First-principles data

With DFT-PBEsol, we obtain for Na2PtS2 (Immm) (+1.6% uniaxial strain parallel to [010]) (remark: doubtful) an effective mass of electrons of 0.40 m_e. Calculations on Ba3Au2Zn2P4 (P-3m1) with DFT-r2SCAN yield a near-Fermi-level density of states (DOS, window half-width ≈ 0.4 eV) of 0.146 states/eV per atom. With DFT-r2SCAN, we obtain for Ag4In3Sn2Sb (P3m1) (remark: doubtful) a unit-cell edge length c of 13.51 Å. Calculations on Sr5N2Se2 (C2/m) with MGGAC yield a mh* (harmonic average over directions) of 1.893 m_e. Calculations on Sc4PSe3 (I4/mmm) with SevenNet-0 (machine-learned potential) yield a bulk elastic modulus of 80 GPa. With DFT-PBEsol, we obtain for Co6CdCu2Si3 (Cmmm) (remark: without LO-TO splitting) an ω_max(Γ) of 422 cm^-1. Calculations on HfMo6P4 (P-6m2) (at 1.5 gigapascals) with DFT-r2SCAN yield a near-Fermi-level density of states (DOS, window half-width ≈ 0.4 eV) of 0.619 states/eV per atom. With SCAN+rVV10, we obtain for KReF6 (Fm-3m) a total magnetic moment per atom of 0.25 Bohr magnetons per atom. Calculations on BaMg6Ag2Au2 (Amm2) with TM yield a theoretical E_gap of 0.00 eV. With DFT (LDA), we obtain for LaFe2Sn (P63/mmc) an orbital contribution to the magnetic moment of the most magnetic element of 0.050 μB, a polycrystalline Poisson's ratio ν (Hill average) of 0.329, a longitudinal sound velocity vl (polycrystalline) of 4.181 km s⁻¹, a polycrystalline shear wave velocity of 2.113 km s⁻¹ and a Debye characteristic temperature from elastic data of 260.4 K. With DFT-PBEsol, we obtain for CaSnSb2O8 (C2/m) (remark: doubtful: it relaxed to a cell whose proportions differ from the given one's by over 8%; without LO-TO splitting) an ω_max(Γ) of 748 cm^-1. With MACE-MPA-0 (machine-learned potential), we obtain for α-Si3N4 (P31c) (sheared by +5.4% between the [0001] and [11-20] axes) a strain energy of 12.12 meV atom⁻¹ and a shear stress σs of 6.792 GPa.